DFT results

We ran CCSD(T)//ωB97X-D3(BJ) on the gas-phase dissociative ionization e⁻ + nPrCHO → CH2CH2CHO⁺ (much stretched) + CH3 + 2 e⁻ (parent molecule: butanal) (remark: DFT may falsely share the charge between the ion's pieces) and found that its thermochemical threshold energy at 0 K is 11.88 eV.
We ran PBE0-D3(BJ)//ωB97X-D3(BJ) on the gas-phase dissociative electron attachment e⁻ + Sc(OMe)2 → Sc(OMe) + OCH3⁻ (remark: not checked against measurements) and found that its thermochemical threshold energy at 0 K is 3.21 eV.
When dissociative electron attachment to gas-phase Mo(CO)(PF3) forming PF3⁻ and Mo(CO) is calculated with B2GP-PLYP-D3(BJ)//ωB97X-D3(BJ) (remark: not checked against measurements; a ground state's spin is unsure), the thermochemical threshold energy at 0 K is 2.29 eV.
When the gas-phase dissociative electron attachment e⁻ + Mg(iPr)Cl → MgCl + iPr⁻ is calculated with r2SCAN-D4//ωB97X-D3(BJ) (remark: not checked against measurements), the thermochemical threshold energy at 0 K is 2.26 eV.